Task: estimate the optB88-vdW//rev-vdW-DF2 result for the decomposition of surface-bound SiH3 to surface-bound SiH2 and hydrogen adatom on Mo(110) (remark: not checked against measurements).
Answer: reaction energy with each species adsorbed separately -0.39 eV

Q: What does RPBE//r²SCAN+rVV10 give for the reaction SiCl2(g) + H* → SiHCl2* (insertion in a surface bond) at a surface Si atom on Si(001) surface with a 2×1 surface unit cell and H termination (2.36 nm² cell) (remark: not checked against measurements)?
A: The Ea (relative to the adsorbed state) is 0.47 eV, the TS energy vs. separated reactants is 0.76 eV, the ΔE‡_rev is 1.83 eV and the overall activation energy, largest rise from any state to a later one is 0.76 eV.

Q: What does RPBE give for the Si-terminated fluorite CoSi2(111) / Si-terminated fluorite NiSi2(111) junction (listed from the bottom up, strained by up to 0.7%, close-packed rows parallel) (remark: the same calculation in r2SCAN missed its lab check; an idealized interface)?
A: The W_adh for CoSi2 (bottom)/NiSi2 (top) is 2.32 J m-2.

Q: What does transition-state theory on r²SCAN+rVV10 give for the reaction Ru(dmbd)(CO)3 → Ru(dmbd)(CO)2* + CO* (Ru(dmbd)(CO)3 = tricarbonyl(2,3-dimethylbutadiene)ruthenium) at a full inhibitor layer of 3-hexyne (bound by hexyne → C6H9* + ½ H2; 2.7 per nm²) on pristine Cu(111) (1.48 nm² cell, gas at 10 Pa) (remark: not checked against measurements; with estimated vibrations)?
A: The Arrhenius parameter Ea for the rate constant from the adsorbed state at 250 °C is 1.91 eV, the lg(A/s⁻¹) for the forward reaction of the adsorbed reactant, T = 250 °C is 11.1, the decadic logarithm of the rate coefficient in s⁻¹ for reaction out of the adsorbed state at 250 °C is -7.3, the lg(k_rev/s⁻¹), T = 250 °C is 2.5 and the log10 of the site-normalized forward reaction rate in s⁻¹ at 250 °C, treating the reaction as irreversible is -16.6.

Task: estimate the DFT (r2SCAN) result for S on Ir's site at the intrinsic stacking fault on (111) in Ir (space group Fm-3m) (remark: this method missed its lab check; a lower structure may be missing).
Answer: change in fault energy per 1% of sites, estimated for a dilute random solid solution -27.9 mJ/m²

Q: What does a mean-field microkinetic model on r²SCAN+rVV10//rev-vdW-DF2 (worse than guessing on published processes) give for NiSi2-on-NiSi2(111) thermal ALD (Si-terminated starting surface, NiCl2 pulse then SiH2Cl2 pulse) (doses: 10 Pa for 2 s then 100 Pa for 10 s, with 5 s purges) (remark: this model missed its lab check; growth from the precursor alone may be false; some by-products' volatility is assumed; saturation is unsure, as dense layers rebuild the surface; self-limited growth, off the film's composition; the amount may depend on the film's assumed reach)?
A: The net areal density of Ni atoms added per cycle at 400 °C is 12 atoms/nm² and the net areal density of Si atoms added per cycle at 400 °C is 13 atoms/nm².

Task: estimate the r²SCAN+rVV10 result for a shorted capacitor of wurtzite AlN (0001) between O-ended IrO2(101) electrodes (8 cation planes thick, rutile IrO2 strained to fit the film, single domain, planes counted from the interface that the polarization points away from) (remark: not checked against measurements; an electrode reconstructed; an interface reacted).
Answer: DOS at the Fermi level in cation layer 7 0.0026 per eV per cation and DOS at the Fermi level in cation layer 8 0.0081 per eV per cation

Q: What does LAK on r²SCAN geometries give for a Ga atom (bonded to 4 O; 3.59 Å from the defect) at an O vacancy holding two H (charge +2; as one H on metal and a hydroxyl; the missing O was bonded to 3 In; nearest metals In at 1.8 Å, In at 2.3 Å, In at 2.3 Å, In at 3.2 Å and In at 3.6 Å) in amorphous oxide with a metal composition of In:Ga:Zn = 10:1:1 (remark: such values missed their lab check; a learned potential made the glass)?
A: The C_Q(⁷¹Ga) is 13.0 MHz.

Task: estimate the B2GP-PLYP-D3(BJ)//ωB97X-D3(BJ) result for the dipolar dissociation (DD) channel e⁻ + OsO2F → F⁻ + [OsO2]⁺ + e⁻ (gas phase) (remark: not checked against measurements).
Answer: thermochemical threshold at 0 K 11.47 eV

Q: What does r²SCAN+rVV10 give for V grown pseudomorphically on W(110)?
A: The pseudomorphic strain of the layer relative to its own body-centred cubic (110) plane (positive when stretched) is 6.3 %.

Q: What does PBEsol on r²SCAN geometries give for interstitial Co (Co_i) diffusion in Zr (space group No. 194) (remark: not checked against measurements; a lower path may be missing; activation energies built on it missed their lab check)?
A: The activation energy for migration in the [001] direction is 0.35 eV and the activation energy for migration in three dimensions is 0.35 eV.

Task: estimate the optB88-vdW//rev-vdW-DF2 result for the reaction RuH2(PF3)4(g) + SiH3CH3(g) → RuSi(s) + 4 PF3(g) + 2 H2(g) + CH4(g) (remark: this method missed its lab check, putting depositions too far uphill).
Answer: ZPE-uncorrected reaction energy (electronic energies only) 0.71 eV, free energy change of the reaction at 200 °C, 1 bar of each gas -2.88 eV, free energy change of the reaction at 300 °C, 1 bar of each gas -3.57 eV and free energy change of the reaction at 400 °C, 1 bar of each gas -4.25 eV

Task: estimate the transition-state theory on r²SCAN+rVV10 result for the reaction Zr-O + NH3 → Zr-NH2 + H-O of one molecule with one Zr-O bond in ZrO2 in the amorphous state (at one 2.05 Å bond picked as typical, with the attacked Zr bonded to 7 O, and the leaving O to 3 Zr at angles of 98° and 140° to the bond) (remark: not checked against measurements; a learned potential made the glass; other bonds change too; may be several orders of magnitude too high; the search is unsure in glasses with a metal; includes the molecule's move from another atom, where it may react more easily; the attacked bond doesn't fully break; no tunnelling or back reaction).
Answer: log10 of the rate constant in s⁻¹ from the pre-reaction complex at 25 °C -4.0

Q: What does DFT (r2SCAN) give for an O atom (bonded to 1 Ga and 2 Zn; to 2 Ga and 2 Zn without the defect; 1.91 Å from the defect) at an O vacancy (charge +2; the missing O was bonded to 1 In, 1 Ga and 2 Zn; nearest metals Zn at 1.9 Å, Ga at 2.1 Å, Zn at 2.5 Å, In at 3.0 Å and Ga at 3.1 Å) in amorphous InGaZnO4 (remark: such values missed their lab check; a learned potential made the glass)?
A: The oxygen-17 quadrupolar coupling C_Q is 5.56 MHz and the EFG asymmetry parameter η is 0.59.

Task: estimate the DLPNO-CCSD(T)/CBS//B3LYP-D4 plus ωB97M-V/SMD solvation with no outer waters and a literature proton hydration energy result for the aqueous equilibrium [In(H3SiO4)(H2O)5]²⁺ ⇌ [In(H3SiO4)(OH)(H2O)4]⁺ + H⁺ (ligand, in any protonation state: silicate) (remark: the same calculation in ωB97M-V/SMD missed its lab check; the method's mean absolute error on like measurements is 4.4 log units).
Answer: acid dissociation constant (pKa) at 25 °C 1.6

Q: What does CCSD(T)//ωB97X-D3(BJ) give for the gas-phase silylation ScCl3 + SiHCl3 → Sc(SiCl3)Cl2 + HCl (remark: not checked against measurements)?
A: The heat of reaction ΔH at 298 K is 147.1 kJ/mol.